Formula & System & Theory & Remark & Result \\
\hline
SiO$_2$ on the Si$_3$N$_4$ substrate in model 2 & N atom (bonded to 1 N at 1.55 Å and 2 Si at 1.69 to 1.78 Å; 0.0 Å from the defect's centre; 5.3 Å into the amorphous Si3N4 from the interface) at an N dangling bond (backed by two Si) (charge +1; 5.3 Å into the amorphous Si3N4 from the interface) in a stack & PBEsol ΔSCF on HSE06 geometries & atoms' shifts narrowly missed their lab check; one small model of the interface & core-level N 1s binding-energy shift (relative to the mean line inside the amorphous Si3N4 without the defect) 1.97 eV; initial-state part of the N 1s shift (relative to the mean line inside the amorphous Si3N4 without the defect) 2.24 eV; final-state (screening) part of the N 1s shift (relative to the mean line inside the amorphous Si3N4 without the defect) -0.27 eV \\
low quartz (silica) & complex formed by a nitrogen-for-oxygen substitution and interstitial hydrogen ($\mathrm{N_{O}}$–$\mathrm{H_{i}}$), charge 0, atom: N with 1 H at 1.02 Å and 2 Si at 1.69 to 1.70 Å, part of the defect & r²SCAN ΔSCF & such values missed their lab check & core-level N 1s binding-energy shift (relative to N on O's site at charge -1) 3.71 eV; initial-state part of the N 1s shift (relative to N on O's site at charge -1) 3.20 eV; final-state (screening) part of the N 1s shift (relative to N on O's site at charge -1) 0.51 eV \\